Computed values

Formula	Space group	Case	Theory	Result	experimental value
bismuth orthoarsenate (BiAsO4)	I4_1/a, no. 88	-1.5% biaxial strain in (110), no Poisson relaxation	DFT (r2SCAN)	lowest zone-center optical phonon frequency (negative if imaginary) 84.04 cm-1; direction-averaged optical dielectric constant 4.942; n_avg (long-wavelength limit, mean over directions) 2.223	unstrained BiAsO4 (tetrarooseveltite, scheelite type, I41/a): refractive index = 2.2 (at 589 nm, mean index)
Mg3Zn2S3Se2	R3m, no. 160	-	PET-OMat-S (machine-learned potential)	formation energy -1.13 eV/atom	-